Computed values

crystal & system & functional & remark & result \\
\hline
C DB backed by three Si atoms near the interface of SiO2 with the polar faces of 4H-SiC, interface model 4 & 1.0 Å into the 4H-SiC from interface 2, the C face, (000-1), of 4H-SiC against SiO2, Fermi level at the VBM of 4H-SiC, against H2 molecules & HSE06 & one site in one model; not checked against measurements & defect formation energy at charge +1, measured from the H-passivated configuration of the site 2.36 eV; defect formation energy at charge 0, measured from the H-passivated configuration of the site 2.16 eV; defect formation energy at charge -1, measured from the H-passivated configuration of the site 3.84 eV \\
O_3≡Si• defect near the SiO2/Si(001) interface (model 2) & 2.6 Å into the amorphous SiO2 from interface 1, Fermi level at the VBM of Si, against H2 molecules & r2SCAN & one site in one model; not checked against measurements & defect formation energy at charge 0, measured from the H-passivated configuration of the site 1.92 eV; defect formation energy at charge -1, measured from the H-passivated configuration of the site 3.17 eV \\
SiO2 on pseudomorphic Si0.75Ge0.25(001) with the in-plane lattice constant of Si & Si dangling bond (backed by two Si and one Ge, a centre of the Pb family) near the interface, 0.9 Å into the Si0.75Ge0.25 from interface 1, Fermi level at the VBM of Si0.75Ge0.25, against H2 molecules & HSE06 & one site in one model; not checked against measurements & defect formation energy at charge +1, measured from the H-passivated configuration of the site 1.38 eV; defect formation energy at charge 0, measured from the H-passivated configuration of the site 1.17 eV; defect formation energy at charge -1, measured from the H-passivated configuration of the site 1.73 eV \\
Si DB (Si2O≡Si•) near the Si(001)/nitrided SiO2/HfO2 interface & 0.4 Å into the Si from interface 4, the lower (001) face of Si against SiO2, Fermi level at the VBM of Si, against H2 molecules & HISS & one site in one model; not checked against measurements & defect formation energy at charge +1, measured from the H-passivated configuration of the site 1.11 eV; defect formation energy at charge 0, measured from the H-passivated configuration of the site 1.45 eV; defect formation energy at charge -1, measured from the H-passivated configuration of the site 2.90 eV \\
an As dangling bond (backed by one As, one Ga and one In) near the interface of Al2O3 on As-terminated In0.5Ga0.5As(001) & 1.3 Å into the In0.5Ga0.5As from interface 2, the lower As-terminated (001) face of In0.5Ga0.5As against Al2O3, Fermi level at the VBM of In0.5Ga0.5As, against H2 molecules & HISS & one site in one model; not checked against measurements & defect formation energy at charge 0, measured from the H-passivated configuration of the site 0.78 eV; defect formation energy at charge -1, measured from the H-passivated configuration of the site 0.74 eV \\
•N≡Ga3 center near the Si3N4 interface with polar Al0.25Ga0.75N surfaces & 1.0 Å into the Al0.25Ga0.75N from interface 2, the N face, (000-1), of Al0.25Ga0.75N against Si3N4, Fermi level at the VBM of Al0.25Ga0.75N, against H2 molecules & HISS & one site in one model; not checked against measurements & defect formation energy at charge 0, measured from the H-passivated configuration of the site 2.56 eV; defect formation energy at charge -1, measured from the H-passivated configuration of the site 4.57 eV \\